Simulation summary

Formula, Case, Theory, Remark, Result
α-quartz SiO2, "Ag replacing Si (AgSi), spin-polarized, total moment 1 μB at charge state -2 and 0 μB at charge state -3, not the lowest-energy structure but a metastable one at charge state -3", DD-r²SCAN, an unsure charge correction; such values missed their lab check, vertical emission energy if radiative (electron capture at charge -2) 0.96 eV; vertical photoionization energy (electron release from charge -3) 4.64 eV; vertical emission energy if radiative (hole capture at charge -3) 5.94 eV; vertical photoionization energy (hole release from charge -2) 9.63 eV
bare monoclinic HfO2(001), "N atom (in C10H30N5Ta; bonded to 2 C and Ta; one of 3 alike) of reacted Ta(NMe2)5 (split into C8H24N4Ta (on Hf and O) and C2H6N (on Hf)), coverage 0.95 per nm²", r²SCAN ΔSCF on r²SCAN+rVV10 geometries, "its lab check passed, but had no case like this; the surface is metastable, as it has a lower form; includes a rearrangement of the slab; other products may be lower", "core-level N 1s binding energy (from the vacuum level of the adsorbate-free surface, calibrated to one measured line) 403.37 eV"